When a rearranged model of F-containing a-SiO<sub>2</sub> with O replaced at an areal density of 0.7 nm⁻² by 2 F per O (1.45 nm² supercell) is calculated with r2SCAN+rVV10 (remark: from a provisional projection; one patch of a glass that a learned potential made), the mean F-Si ICOHP for added F bonded to 1 Si is -9.12 eV and the ⟨ICOBI⟩(F–Si), added F, CN_Si = 1 is 0.68.
When an O atom (of a hydroxyl; neighbours Zn at 1.99 Å (which has 5 O), Ga at 2.01 Å (5 O), Zn at 2.25 Å (4 O); H at 0.989 Å; 0.99 Å from the defect) at interstitial H (charge +1; as a hydroxyl; nearest metals Ga at 2.5 Å, Zn at 2.5 Å, Zn at 2.7 Å, Ga at 2.7 Å and Ga at 2.8 Å) in amorphous InGaZnO4 is calculated with LAK ΔSCF on r2SCAN geometries (remark: a learned potential made the glass; includes a lasting rearrangement of the glass; without the cell's charged background, about 0.2 eV higher per unit of positive charge), the O 1s chemical shift in binding energy, referenced to the average of all O sites in the defect-free film is 1.15 eV.
When an In atom (neighbours O at 2.15, 2.15, 2.17, 2.18 and 2.18 Å; nearest metal Zn at 2.90 Å) in non-crystalline In–Ga–Zn oxide with [In]:[Ga]:[Zn] = 1:2:1 (melt-quench model no. 4, without defects) is calculated with r2SCAN ΔSCF (remark: not checked against measurements; a learned potential made the glass), the In 3d chemical shift in binding energy, referenced to the average of all In sites in the defect-free film is 0.59 eV.
When the gas-phase reaction AlCl2(NHEt) → AlCl2(NH2) + C2H4 is calculated with ωB97M-V//PBE0-D3(BJ) (remark: not checked against measurements), the enthalpy of reaction at 298 K is 63.3 kJ/mol, the ΔG<sub>rxn</sub> at 298 K and 1 bar is 19 kJ/mol, the ΔG<sub>rxn</sub> at 500 K and 1 bar is -14 kJ/mol and the ΔG<sub>rxn</sub> at 700 K and 1 bar is -47 kJ/mol.